Calculated properties

rev-vdW-DF2 predicts that Al2I3Br3 (P31m) has a net magnetic moment of 0.0 μB per atom.

r2SCAN gives Na3Br3Cl2O4 (C2/m) a net magnetic moment of 0.0 μB per atom.

PBEsol predicts that Na2SO4·H2O (P1) has a net magnetic moment of 0.0 μB per atom.

r2SCAN predicts that ZrSc2C2 (R-3m) has a net magnetic moment of 0.0 μB per atom.

r2SCAN gives PtKC3Sb (P-3m1) a net magnetic moment of 0.0 μB per atom.

BEEF-vdW predicts that L12 YPt3 (Pm-3m) has a net magnetic moment of 0.0 μB per atom.

r2SCAN gives ZrCa6O8 (Fm-3m) a net magnetic moment of 0.0 μB per atom.

r2SCANh predicts that CaC2-type LuC2 has a net magnetic moment of 0.0 μB per atom.

PBE predicts that ZrHfN (R3m) has a net magnetic moment of 0.0 μB per atom.

r2SCAN+rVV10 predicts that marcasite-type RuP2 (Pnnm) has a net magnetic moment of 0.0 μB per atom.

r2SCAN predicts that BeOs5W2B2 (P4/mbm) has a net magnetic moment of 0.0 μB per atom.

r2SCAN gives SnBrCl (P3m1) a net magnetic moment of 0.0 μB per atom.

PBEsol predicts that Mg2Mo3C (P4132) has a net magnetic moment of 0.0 μB per atom.

LDA gives LuGe3 (Cmcm) a net magnetic moment of 0.0 μB per atom.

r2SCAN+rVV10 predicts that ZrCsBrCl6 (P-1) has a net magnetic moment of 0.0 μB per atom.

r2SCAN gives OsTi2 (I4/mmm) a net magnetic moment of 0.0 μB per atom.